DFT results

When Si3Ge in the P-4m2 structure with 2.08% substitution of Si by Bi (7.5×10²⁰ cm⁻³) (ordered alloy, periodic array of neutral dopants, site beside 2 Si and 2 Ge, at the undoped r2SCAN lattice, site symmetry mm2, no spin-orbit coupling) is calculated with DFT-r2SCAN (remark: not checked against measurements; another form is close in energy, and other methods may prefer it), the free-electron density normalized to the dopant density (n/N_dop) is 1.

When MoCl5 adsorbed on alpha-cristobalite SiO2(101) with 4.9 surface NH2 sites/nm² (surface cell area 1.63 nm²) is calculated with r2SCAN+rVV10 (remark: the slab has a lower form; the surface is metastable, as it has a lower form), the shortest Mo–N distance between the molecule and the surface (Mo in the molecule, N in the surface) is 2.26 Å, the max. Δd/d_0 of the molecule's Mo-Cl bonds on adsorption is 4 % and the net Bader charge on the adsorbed molecule is -0.22 e.

When H_i point defect near the interface of a-SiO2 on a-InGaZnO4 (depth of 6.0 Å in amorphous SiO2 from interface 2, 1 O neighbor(s) in charge state +1, 1 Si neighbor(s) in charge state -1) is calculated with DFT-HSE06 (remark: one site in one model; one charge is only metastable; its depth differs with its charge; this method missed its lab check; includes rebonding), the configuration coordinate displacement ΔQ for the +1/0 transition is 11.7 amu^½ Å.

We ran DFT-r2SCAN on a free-standing 0.61 nm diameter [111] nanowire of tungsten (space group #229) (5 atoms per unit cell) (remark: not checked against measurements) and found that its per-atom excess energy E_exc vs. bulk (0 K) is 2.493 eV per atom and its excess energy normalized by the nominal surface area at 0 K is 3.80 J/m².

When P_Ta in ε-TaN(10-11) (N termination, site depth 0.9 Å) (P displaced from the lattice site after relaxation) is calculated with r2SCAN+rVV10 on rescaled rev-vdW-DF2 geometries (remark: the same calculation in rev-vdW-DF2 missed its lab check on pure metals; metastable, as a structure with a displaced host atom lies lower), the substitution energy of P for Ta (P referenced to gas-phase PH3 minus 3/2 H2, Ta to solid Ta) is 2.25 eV and the ΔE_seg (this site minus the equivalent site at 3.3 Å depth) is -1.97 eV.

We ran r2SCAN molecular dynamics on the recoil ejection of SiCl from the surface of Cl/Si(111) with one Cl atop every surface Si atom (one run with SiCl recoiling as a unit at an initial 8.435 eV along the outward normal, bound to the surface by 3 Si–Si bonds, its Si starting 2.06 Å below the uppermost atom, 1.15 nm² supercell at 0 K) and found that its normal component of the SiCl kinetic energy after 140.08 fs is 0.59 eV.

When a self-supporting (001)-cut sheet of tetragonal anatase (I41/amd) TiO2 made up of 6 layers of cations (2×2 surface unit cell, area 57 Å², HCl adsorbed on both sides, 3 on each) is calculated with r2SCAN+rVV10 (remark: not checked against measurements; these methods wrongly put other TiO2 phases below rutile), the formation energy from bulk rutile (P42/mnm) and free HCl molecules at 0 K is 26.6 meV per cation and the relative energy of the corresponding bulk phase (bulk rutile, P42/mnm, taken as zero) is -4.3 meV per cation.

When Cu in place of one Co atom in the top plane of the ferromagnetic Co(0001) surface is calculated with rev-vdW-DF2 (remark: this method missed its lab check on pure metals), the reaction energy for substituting Cu for Co, consuming solid Cu and forming ferromagnetic solid Co is 0.08 eV and the ΔE_seg (this site minus the equivalent site at 4.0 Å depth) is -0.36 eV.

We ran r2SCAN+rVV10 on antipolar orthorhombic (Pbca) ZrO2 doped with 6.25 cat.% Er, charge-compensated by oxygen vacancies on 1.56% of the O sites (fully relaxed Zr30Er2O63 supercell, one special quasi-random structure) (remark: not checked against measurements) and found that its relative energy with respect to the ferroelectric Pca2_1 phase is -9.2 meV per formula unit.

When boron at the phosphorus position in indium phosphide (charge state -2, free-carrier scattering neglected) is calculated with HSE06 (partly with r2SCAN force constants) + T-matrix and Boltzmann transport (remark: the same calculation in r2SCAN missed its lab check on dopants that give free carriers; the defect's scattering is probably a little low), the defect concentration n_d that lowers κ_L by 10% at 300 K is 1.2e+19 cm⁻³ and the defect concentration n_d that lowers κ_L by 50% at 300 K is 2.1e+20 cm⁻³.

We ran HSE06 on r2SCAN+rVV10 geometries on tetragonal (P42/nmc) ZrO2 with Ga on 6.25% of the cation sites, Sc on 6.25% of the cation sites and compensating vacancies on 3.12% of the O sites (stress-free, one quasi-random Zr28Ga2Sc2O62 cell) (remark: not checked against measurements; the polar phase is strongly distorted) and found that its energy of the highest filled state with respect to the polar Pca2_1 phase's, with the anions as the alignment reference is -0.06 eV and its ΔE_CBM vs polar Pca21 phase (anion alignment) is 0.10 eV.

We ran r2SCAN-D4//rev-vdW-DF2 on gaseous Zr2(thd)2(OiPr)6 in the saturated vapor over solid Zr2(thd)2(OiPr)6 (molecular crystal, space group P-1, 1 formula unit per primitive cell, an ordered model of a disordered crystal) (remark: the same calculation in rev-vdW-DF2 missed its lab check on differences between like compounds; melting and decomposition are ignored; this method overstates metal-organics' vapor pressures, on average over tenfold; a very soft mode may overstate the entropy and pressure) and found that its mol. frac. at temp. where VP is 1 Torr is 0.78.

We ran LDA on r2SCAN geometries on the inclusion of four hexagonally stacked layers on (111) in lead (space group #225) (for the pair of bounding faces) (remark: not checked against measurements) and found that its fault energy per unit area is 99.6 mJ/m².

We ran transition-state theory on ωB97M-V//r2SCAN+rVV10 on the reaction Mo(CO)6 → MoC6O6(NH2)* (in which the surface's Si-N bond parts, with what it took from the surface in brackets) at a full inhibitor layer of acetic acid (bound by AcOH + NH2* → C2H3O2* + NH3; 4.3 per nm²), less one molecule per cell, on amorphous Si3N4 with 4.3 NH2 and 4.3 NH per 100 Å² of surface (at a gas pressure of 10 Pa, in a 1.16 nm² simulation cell) (remark: not checked against measurements; its edge-sharing tetrahedra may be unusually reactive; one patch of a glass that a learned potential made; the slab has a lower form; with estimated vibrations) and found that its log₁₀ of the net reaction rate per surface site (s⁻¹) at 150 °C, side reactions ignored is -14.6, its log₁₀ of the net reaction rate per surface site (s⁻¹) at 250 °C, side reactions ignored is -11.9 and its log₁₀ of the net reaction rate per surface site (s⁻¹) at 350 °C, side reactions ignored is -10.1.

We ran HSE06 on r2SCAN+rVV10 geometries on polar Pca2₁ HfO2 containing Ca on 3.12% of cation sites together with compensating O-site vacancies on 1.56% of O sites (biaxially strained (-3%) (111) film, single Hf31CaO63 SQS, coherent polarization reversal by exchange of the polar and nonpolar spacer layers) (remark: not checked against measurements) and found that its ferroelectric switching barrier is 32.5 meV per formula unit.

When the reaction cyclo[CH2CH2CH2CH2CH2CH]* → cyclo[CH2CH2CH2CH2CHCH]* + H* on Mo/N-terminated β-Mo2N(001) is calculated with optB88-vdW//rev-vdW-DF2 (remark: not checked against measurements), the surface reaction energy ΔE, each adsorbate in its own cell is 0.00 eV.

When the reaction Ni(acac)2* + H* → Ni(acac)* + Hacac* on Ni/Si-terminated NiSi(111) (Hacac: acetylacetone (enol), acac: acetylacetonate) is calculated with optB88-vdW//rev-vdW-DF2 (remark: the same calculation in rev-vdW-DF2 missed its lab check; an adsorbed state has a lower form, perhaps behind a barrier; only an estimate, as no saddle converged), the barrier height from the separately adsorbed reactants is 0.87 eV.

We ran scalar-relativistic r2SCAN on a pair of neutral Ti and Y atoms in vacuum (energetically lowest electronic state obtained) and found that its ε_HOMO(R = 2 Å) is -3.10 eV and its ε_HOMO(R = 2.2 Å) is -2.90 eV.

We ran scalar-relativistic CCSD(T) on a pair of neutral Li and Ni atoms in vacuum (lowest electronic state found, relative to the separated-atom limit) (remark: not checked against measurements) and found that its pair potential V(r) at r = 0.07 Å is 10358.6 eV, its pair potential V(r) at r = 0.1 Å is 6077.9 eV, its pair potential V(r) at r = 0.125 Å is 4253.8 eV, its pair potential V(r) at r = 0.15 Å is 3117.3 eV, its pair potential V(r) at r = 0.2 Å is 1802.8 eV and its pair potential V(r) at r = 0.25 Å is 1106.7 eV.

When a missing oxygen atom neighboring zirconium at the hafnium position in monoclinic hafnium oxide (space group #14) (oxygen site having 4 hafnium neighbours, mean distance 2.20 Å, excess of spin-up over spin-down worth 1 μB at charge -1 and 0 μB at charge -2) is calculated with DFT-r2SCAN (remark: the spin is unsure; one charge would lose its carrier to a band; the host also self-traps holes; such energies were too low in their lab check), the photon energy of vertical emission on hole capture at charge -2, if radiative is 4.16 eV.

When oxygen atom at a regular site near the amorphous HfO2/amorphous In2O3 interface (0.0 Å into the amorphous HfO2 from interface 1, total charge +1, reaction: O-H → H on another O, sought towards the channel's middle) is calculated with HISS + transition-state theory with a kT/h prefactor (remark: one path at one site in one model; not checked against measurements), the log10 of the ZPE-corrected reverse rate constant in s⁻¹ at 125 °C is 2.2 and the log10 of the ZPE-corrected reverse rate constant in s⁻¹ at 400 °C is 6.8.

When the reaction [CO2]H* + RuO4 → [CO2]ORuO2(OH)* at a full inhibitor layer of HCOOH (bound by HCOOH → CHO2* + ½ H2; 6.7 per nm²) on clean Cu(111) (at a gas pressure of 10 Pa, in a 1.48 nm² simulation cell) is calculated with transition-state theory on rev-vdW-DF2//r2SCAN+rVV10 (remark: not checked against measurements; with estimated vibrations), the Arrhenius activation energy referenced to the adsorbed state at 250 °C is 0.98 eV, the log10 of the surface reaction rate constant relative to the adsorbed state, k in s⁻¹, T = 250 °C is 3.7, the lg(k_rev/s⁻¹), T = 250 °C is 1.2 and the log10 of the probability of reaction per gas-surface collision at 250 °C is -6.0.

We ran RPBE on r2SCAN+rVV10 geometries on a ferroelectric o-phase (Pca21) Hf0.5Zr0.5O2 (111) layer between two grounded Ru (0001) contacts (6 cation planes thick, ordered alloy, hcp Ru strained to fit the film, abrupt single-domain model, polarization counted from cubic fluorite, polarized from bottom to top, with one O vacancy just above cation plane 1 from the bottom (by its place in the cubic fluorite), on a site that is threefold in the bulk, one per 45 Å², neutral cell) (remark: not checked against measurements) and found that its E_f(vacancy) (vs. O2 at 0 K, uncorrected) is 4.65 eV.

We ran r2SCAN+rVV10 on the reaction [C2H2N3]H* + HfCp(NMe2)3 → [C2H2N3]Hf(C5H5)(NMe2)2* + HNMe2 (HfCp(NMe2)3 = (cyclopentadienyl)tris(dimethylamido)hafnium) at a full inhibitor layer of 1,2,4-triazole (bound by triazole → C2H3N3*; 3.8 per nm²), less one molecule per cell, on clean Ru(0001) (surface cell area 1.57 nm²) (remark: not checked against measurements; the separated products may be too high) and found that its reaction energy from the separated reactants to the separated products is -0.53 eV.